DFT results

formula, space group, system, theory, result
CdCuGe2O4, No. 99, -, rev-vdW-DF2, density of electronic states g(E) within roughly 0.2 eV on either side of the Fermi level 0.254 states/eV per atom; spin polarization near the Fermi level -15.10 %; max. atomic spin moment ms 0.481 Bohr magnetons
Ni2Cu3Al3, P4mm, -, WC, density of electronic states g(E) within roughly 0.2 eV on either side of the Fermi level 0.403 states/eV per atom
bismuth-V, -, -, r²SCAN+D3(BJ), density of electronic states g(E) within roughly 0.2 eV on either side of the Fermi level 0.618 states/eV per atom
CoNi2Cu, P4mm, -3% biaxial strain in the (001) plane, DFT-PBE, density of electronic states g(E) within roughly 0.2 eV on either side of the Fermi level 1.132 states/eV per atom; average Fermi velocity 2.572 10⁵ m/s; spin polarization near the Fermi level -62.05 %; max. atomic spin moment ms 1.689 Bohr magnetons; avg. in-plane stress (+ = tension) -8.145 GPa
Sc2VN3, No. 164, +2.4% strain applied along the [11-20] axis, DFT-PBE, density of electronic states g(E) within roughly 0.2 eV on either side of the Fermi level 0.283 states/eV per atom
MnFe2, No. 164, +1.5% isotropic strain within the (0001) plane, DFT (LDA), density of electronic states g(E) within roughly 0.2 eV on either side of the Fermi level 1.428 states/eV per atom; average Fermi velocity 2.540 10⁵ m/s; spin polarization near the Fermi level 44.91 %; max. atomic spin moment ms 2.013 Bohr magnetons
TiTaAl6, No. 65, -3% isotropic strain within the (001) plane, PW91, density of electronic states g(E) within roughly 0.2 eV on either side of the Fermi level 0.299 states/eV per atom
Na6SiSe, No. 187, -, DFT-PBEsol, density of electronic states g(E) within roughly 0.2 eV on either side of the Fermi level 0.269 states/eV per atom